Computed values

formula  space group  case  method  remark  result
Ca$_3$CrZr$_4$(AsO$_4$)$_8$  I-42m  -  B3LYP  the magnetic order is undecided  magnetic moment 0.08 μB/atom
boron subphosphide (B$_6$P)  R-3m  face: (1 1 0)  r2SCAN+rVV10  -  surface energy of the most stable (110) termination 3.26 J/m^2
HfCuGe(20-21) slab  P-62m  -  r2SCAN  -  surface energy σ 1.53 J/m^2
TiW$_3$  Immm  -  RPBE  −2.48 eV on another face  oxygen adsorption energy calculated with the RPBE functional -1.854 eV
Mg$_2$AsN$_3$  Cmc2$_1$  -  HSE06  -  calculated smallest direct band-gap energy E$_g$,dir 4.25 eV; calculated energy gap including spin-orbit interaction 4.15 eV
CaMgF$_4$(010) slab  C2/c  -  r2SCAN  -  surface energy σ 0.62 J/m^2
Ti$_2$TcCo(211) slab  Fm-3m  -  r2SCAN  -  surface energy σ 2.91 J/m^2
silicon(IV) sulfide (SiS$_2$)  P2$_1$/c  -  G0W0@r2SCAN  -  calculated lowest direct G₀W₀ quasiparticle gap including SOC 5.10 eV; calculated G0W0+SOC direct–fundamental gap difference 0.22 eV
GaGeO3  P-31m  -  r2SCAN  -  magnetic moment 0.00 μB/atom
Zn$_2$Sn$_2$AsP$_3$  C2  -  HSE06 with spin-orbit coupling where it matters, averaged at 300 K, over all directions  -  HSE06 mean hole effective mass m$_h$* 0.42 m₀
CrFeSb4  P2/m  -  r2SCAN  -  largest site-resolved magnetic moment 3.08 μB; volume magnetization μ$_{0M}$ 0.00 T; modulus of the electron spin polarization P(E$_F$) 0.00 %; ferromagnetic stabilization energy relative to the lowest competing magnetic order -50 meV per magnetic atom
OsSbS  P2$_1$/c  -  HSE06 with spin-orbit coupling where it matters, averaged at 300 K, over all directions  -  HSE06 mean hole effective mass m$_h$* 1.28 m₀